Ga on top of GaSb (110) / r2SCAN with HSE06 band edges (remark: this method failed a lab check: a barrier's change between two contacts on one III–V crystal; this method failed a lab check: a barrier's change between two nitrides or other such compounds on Si or Ge) / electron barrier: 0.54 eV / hole barrier: 0.00 eV; vs measured: Ga on GaSb: Schottky barrier for electrons = 0.47 eV (single crystal, (110) face, in situ cleaved, n-type, UPS)
orthorhombic Zr3AlN (001)/cubic BaZrO3 (110) interface / r2SCAN+rVV10 (remark: this method failed a lab check: work of separation) / work of separation: 2.09 J/m²
Lu on amorphous HfO2 / r2SCAN with HSE06 band edges (remark: a learned potential made the glass; doubtful) / hole barrier: 4.514 eV
Li on top of ZnS (110) / r2SCAN with HSE06 band edges (remark: this method failed a lab check: a barrier's change between two contacts on one III–V crystal; this method failed a lab check: a barrier's change between two nitrides or other such compounds on Si or Ge) / electron barrier: -0.01 eV / hole barrier: 3.36 eV
Pt (001) in contact with matlockite-structured BiOCl (001) / r2SCAN+rVV10 / spacing: 2.55 Å
Os3Cr/HfSiO4 gate stack / r2SCAN (remark: a learned potential made the glass; this method failed a lab check: effective work function on HfO₂) / effective work function: 4.596 eV
interface between Dy0.6In0.4O1.5 and 4H-SiC / r2SCAN with hybrid band edges (remark: a learned potential made the glass; 4f levels left out) / hole barrier: 1.953 eV
fcc Cu (110)/cubic FeCo (110) interface / r2SCAN+rVV10 / work of separation: 3.60 J/m² / shortest distance across: 2.33 Å / contact potential: -0.50 eV
W in place of Ni at the interface of NiSi(100) on Si(111), 0.65×10¹⁴ per cm² / r2SCAN (remark: the contact is strongly strained; an idealized interface; this method failed its lab check) / segregation energy (from the interior of NiSi): -0.71 eV
ML GeSe/NbS2 / r2SCAN+rVV10 / unrelaxed work of separation: 0.441 J/m² / spacing: 3.039 Å / work function of the contact: 6.281 eV / change of vacuum level on adding the sheet: -1.053 eV
Be in place of Ga at the interface of HfN(111) on GaN(0001), 2.85×10¹⁴ per cm² / HSE06 (remark: another sort of site lies lower; a lone dopant may differ; an idealized interface; the same calculation in r2SCAN failed its lab check on Si and Ge) / energy relative to the main interface site (in place of Ga, in the interior of GaN): 1.53 eV / energy relative to the main interface site (in place of Ga, in the third atomic layer of GaN): 0.42 eV / energy relative to the main interface site (in place of Ga, in the first atomic layer of GaN): 0.00 eV / energy relative to the main interface site (in place of Hf, in the second atomic layer of HfN): -0.32 eV
antifluorite Mg2Si (110)/rhombohedral CaCN2 (01-12) / r2SCAN+rVV10 with HSE06 band edges / valence offset (film less substrate): 2.53 eV / conduction offset (film less substrate): -1.79 eV
Ir (111) in contact with Sr-terminated orthorhombic perovskite-structured SrZrO3 (010) / r2SCAN+rVV10 with HSE06 band edges / electron barrier: 2.21 eV
amorphous Al0.6Zr0.4O1.7 on Si / r2SCAN (remark: a learned potential made the glass; this method failed its lab check) / insulator density: 4.009 g/cm³ / insulator's optical permittivity: 3.429
Lu3Si5 on top of CdZnTe2 (001) / r2SCAN / interface energy: -0.15 J/m²
ScGa3 on top of AlGaN2 (0001) / r2SCAN with HSE06 band edges (remark: this method failed its lab check) / electron barrier: 1.88 eV / hole barrier: 2.30 eV
orthorhombic Ag3Sn (100)/tetragonal AgTcO4 (101) interface / r2SCAN+rVV10 / shortest distance across: 2.34 Å / interface dipole: -0.58 eV
P63/mmc InGaO3(0001) on Fm-3m PoO2(111) / r2SCAN+rVV10 with HSE06 band edges / valence offset (film less substrate): 0.30 eV
crystalline Ti3MoC4/HfO2 gate stack, interfacial oxygen 4.5 nm⁻² / r2SCAN with HSE06 band edges (remark: a learned potential made the glass; doubtful) / hole barrier: 4.243 eV
rhombohedral GeSb2Te4 (0001)/hexagonal MoS2 (0001) interface / r2SCAN+rVV10 / work of separation: 0.28 J/m² / shortest distance across: 3.56 Å / interface dipole: -0.15 eV
cubic ScAs (100)/tetragonal MoSi2 (001) interface / r2SCAN+rVV10 / work of separation: 1.46 J/m² / shortest distance across: 2.39 Å / contact potential: -0.26 eV
largely disordered HfRu/ZrO2 gate stack, interfacial oxygen 7 nm⁻² / r2SCAN (remark: a learned potential made the glass; this method failed its lab check) / effective work function: 3.817 eV
YRh on top of β-Ga2O3 (001) / r2SCAN / interface energy: -2.43 J/m²
orthorhombic ScAlN2 (100) [wurtzite (11-20)]/trigonal SrMg2Sb2 (10-11) / r2SCAN+rVV10 with HSE06 band edges / valence offset (film less substrate): -0.84 eV / conduction offset (film less substrate): 2.08 eV